First-principles data

When hexafluoroacetylacetone (enol) adsorbed on bare α-quartz SiO2(0001), closed by siloxane bridges (coverage 0.70 per nm², intact) is calculated with RPBE-D3//r2SCAN+rVV10 (remark: not checked against measurements), the ΔE_ads (negative means binding) is -0.40 eV.